a single W adatom at a close-packed step of Mo(110)
functional: DFT (PBEsol)
remark: the same calculation in r2SCAN+rVV10 missed its lab check on metal adatoms
E_ads at the step foot (vs. free atom, negative = bound): -8.030 eV

isolated Ir adatom at an Mg-alloyed A-type step edge on Ir(111) (Mg in alternate edge sites)
functional: RPBE
remark: the same calculation in r2SCAN+rVV10 missed its lab check on metal adatoms; the adatom is metastable, as it's lower once it enters or rearranges the surface; the added element's arrangement is assumed
E_ads at the step foot (vs. free atom, negative = bound): -6.070 eV

a single Al adatom at an A step (with a square microfacet), with Ge in every second site of its edge, of Al(111)
functional: r²SCAN+rVV10
remark: this method missed its lab check on metal adatoms; the adatom is metastable, as it's lower once it enters or rearranges the surface; the added element's arrangement is assumed
E_ads at the step foot (vs. free atom, negative = bound): -3.438 eV

lone rhodium adatom at a B step on Rh(111) whose edge has manganese in every second site
functional: r²SCAN+rVV10
remark: this method missed its lab check on metal adatoms; the adatom is metastable, as it's lower once it enters or rearranges the surface; the added element's arrangement is assumed
E_ads at the step foot (vs. free atom, negative = bound): -5.061 eV

single Ru adatom at a B step (with a triangular microfacet) of Ru(0001), with Bi in every third edge site
functional: DFT (PBEsol)
remark: the same calculation in r2SCAN+rVV10 missed its lab check on metal adatoms; the adatom is metastable, as it's lower once it enters or rearranges the surface; functionals disagree on its spin; the added element's arrangement is assumed
E_ads at the step foot (vs. free atom, negative = bound): -6.825 eV

isolated Cu adatom at an Ge-alloyed A-type step edge on Cu(111) (Ge in alternate edge sites)
functional: RPBE
remark: the same calculation in r2SCAN+rVV10 missed its lab check on metal adatoms; the added element's arrangement is assumed
E_ads at the step foot (vs. free atom, negative = bound): -2.775 eV

single Rh atom adsorbed at a close-packed step of Ta(110)
functional: r²SCAN+rVV10
remark: this method missed its lab check on metal adatoms; the program warned about an electronic state; the slab's magnetism may be an artefact
E_ads at the step foot (vs. free atom, negative = bound): -7.239 eV

isolated Cu atom adsorbed at the B-type ledge of Pt(111) (triangular microfacet geometry)
functional: RPBE
remark: the same calculation in r2SCAN+rVV10 missed its lab check on metal adatoms; the program warned about an electronic state
E_ads at the step foot (vs. free atom, negative = bound): -3.111 eV

isolated Ru atom adsorbed at the B-type ledge of Ni(111) (triangular microfacet geometry)
functional: r²SCAN+rVV10
remark: this method missed its lab check on metal adatoms; the adatom is metastable, as it's lower once it enters or rearranges the surface
E_ads at the step foot (vs. free atom, negative = bound): -5.538 eV

isolated Ru atom adsorbed at the B-type ledge of Co(0001) (triangular microfacet geometry)
functional: r²SCAN+rVV10
remark: this method missed its lab check on metal adatoms
E_ads at the step foot (vs. free atom, negative = bound): -5.829 eV